Simulation summary

[r2SCAN with half a core hole] amorphous phase of In-Ga-Zn-O with 1:3:2 cation stoichiometry, O atom (neighbours Ga at 1.83 Å (which has 4 O), Ga at 1.87 Å (5 O), Ga at 1.96 Å (5 O)), pristine, quenched model 1, 1 eV broadening, energies calibrated against the measured ZnO peak (remark: not checked against measurements; a learned potential made the glass): cross section at the 1st of 3 maxima in the O K-edge NEXAFS spectrum = 1.16 Mb, cross section at the 2nd of 3 maxima in the O K-edge NEXAFS = 0.97 Mb, photoabsorption cross-section σ at the 3rd of 3 O K-edge peaks = 0.94 Mb
[r2SCAN with a full core hole] amorphous InGaZnO4 (a-InGaZnO4), O atom (neighbours Ga at 1.83 Å (which has 4 O), Ga at 1.92 Å (4 O), In at 2.28 Å (4 O); 2.8 Å from the defect) at an O vacancy (charge 0; the missing O was bonded to 2 In and 2 Ga; nearest metals In at 1.6 Å, Ga at 2.0 Å, Ga at 2.4 Å, In at 2.6 Å and Zn at 2.9 Å), broadened by 1 eV, energy scale aligned to the experimental peak of ZnO (remark: not checked against measurements; a learned potential made the glass): cross section at the 1st of 3 maxima in the O K-edge NEXAFS spectrum = 0.74 Mb, cross section at the 2nd of 3 maxima in the O K-edge NEXAFS = 0.82 Mb, photoabsorption cross-section σ at the 3rd of 3 O K-edge peaks = 0.65 Mb
[r2SCAN with a full core hole] amorphous phase of In-Ga-Zn-O with 3:1:2 cation stoichiometry, O atom (neighbours Ga at 1.95 Å (which has 5 O), In at 2.05 Å (5 O), In at 2.15 Å (6 O), In at 2.35 Å (4 O); 2.9 Å from the defect) at an O vacancy (charge 0; the missing O was bonded to 3 In and 1 Zn; nearest metals Zn at 1.6 Å, In at 1.9 Å, In at 2.5 Å, In at 2.9 Å and In at 3.1 Å), broadened by 1 eV, energy scale aligned to the experimental peak of ZnO (remark: not checked against measurements; a learned potential made the glass; it may ionize in a larger cell): cross section at the 1st of 4 maxima in the O K-edge NEXAFS spectrum = 0.85 Mb, cross section at the 2nd of 4 maxima in the O K-edge NEXAFS = 0.84 Mb, photoabsorption cross-section σ at the 3rd of 4 O K-edge peaks = 0.72 Mb, σ_peak (O K-edge, peak 4 of 4) = 0.41 Mb
[r2SCAN with a full core hole] a-InZnO (In:Zn = 1:1), O atom (neighbours Zn at 1.94 Å (which has 4 O), In at 2.09 Å (5 O), In at 2.24 Å (6 O), Zn at 2.27 Å (4 O); 1.68 Å from the defect) at an O vacancy (charge +2; the missing O was bonded to 1 In and 3 Zn; nearest metals Zn at 1.9 Å, In at 2.1 Å, Zn at 2.2 Å, Zn at 3.1 Å and Zn at 3.2 Å), broadened by 1 eV, energy scale aligned to the experimental peak of ZnO (remark: not checked against measurements; a learned potential made the glass): cross section at the 1st of 3 maxima in the O K-edge NEXAFS spectrum = 1.01 Mb, cross section at the 2nd of 3 maxima in the O K-edge NEXAFS = 0.68 Mb, photoabsorption cross-section σ at the 3rd of 3 O K-edge peaks = 0.54 Mb